| Compound | Space group | System | experiment | Functional | Result |
|---|---|---|---|---|---|
| ordered CuSn₀.₇₅Ge₀.₂₅ | P6̄m2 | - | - | isotropic Eliashberg theory in r2SCAN | superconducting Tc within the isotropic approximation to Eliashberg theory 0.4 K |
| AlTi₄N₃ MAX phase | - | - | - | isotropic Eliashberg theory in r2SCAN | superconducting Tc within the isotropic approximation to Eliashberg theory 0.0 K |
| PdH (palladium monohydride) | Pbam | - | PdH (Fm-3m): superconducting temperature 8.8 K | isotropic Eliashberg theory in r2SCAN | superconducting Tc within the isotropic approximation to Eliashberg theory 0.1 K |
| MgAl₂Si₂ | P3̄m1 | spin-orbit: if heavy | - | isotropic Eliashberg theory in r2SCAN | superconducting Tc within the isotropic approximation to Eliashberg theory 0.0 K |
| Y4InN3 | P63/mmc | spin-orbit: if heavy | - | isotropic Eliashberg theory in r2SCAN | superconducting Tc within the isotropic approximation to Eliashberg theory 0.2 K |
| Zr₂Nb₂In | P4/nmm | - | - | isotropic Eliashberg theory in r2SCAN | superconducting Tc within the isotropic approximation to Eliashberg theory 10.0 K |
| InGeTe2 | R-3m | - | - | isotropic Eliashberg theory in PBEsol | superconducting Tc within the isotropic approximation to Eliashberg theory 4.5 K |
| Hf₂ZrTiN₄ | R3̄m | - | - | isotropic Eliashberg theory in PBEsol | superconducting Tc within the isotropic approximation to Eliashberg theory 7.1 K |
| Zr3NiRuRhIn3 | P-6 | - | - | isotropic Eliashberg theory in r2SCAN | superconducting Tc within the isotropic approximation to Eliashberg theory 4.5 K |
| Sc₅TiN₆ | C2/m | - | - | isotropic Eliashberg theory in r2SCAN | superconducting Tc within the isotropic approximation to Eliashberg theory 0.0 K |
| LiCu₂Si | Fm3̄m | spin-orbit: if heavy | - | isotropic Eliashberg theory in r2SCAN | superconducting Tc within the isotropic approximation to Eliashberg theory 0.0 K |
| TaGe2 | P6222 | spin-orbit: if heavy | superconducting temperature 1.93 K (C40, bulk specimen) | Eliashberg theory (on r2SCAN's linear response, with PBEsol's spin-orbit correction) | superconducting Tc within the isotropic approximation to Eliashberg theory 2.4 K; r2SCAN superconducting critical temperature from the anisotropic Eliashberg equations with any spin–orbit coupling (SOC) correction applied 2.6 K; electron-phonon coupling parameter λel-ph 0.58; ω_log (r2SCAN, with any SOC correction) 16.2 meV; linear specific heat coefficient γel (r2SCAN, incl. any SOC correction) 4.45 mJ/(mol K²); clean-limit London penetration depth (r2SCAN, with any spin-orbit correction) 65 nm |
| BaCaGa4 | P6/mmm | spin-orbit: if heavy | - | isotropic Eliashberg theory in r2SCAN | superconducting Tc within the isotropic approximation to Eliashberg theory 0.6 K |
| Th₃PaC₄ | Cmmm | - | - | isotropic Eliashberg theory in PBEsol | superconducting Tc within the isotropic approximation to Eliashberg theory 16.1 K |
| CuBe | P2₁3 | - | - | isotropic Eliashberg theory in PBEsol | superconducting Tc within the isotropic approximation to Eliashberg theory 4.7 K |
| La2Pd5Au12 | R-3m | - | - | isotropic Eliashberg theory in r2SCAN | superconducting Tc within the isotropic approximation to Eliashberg theory 0.0 K |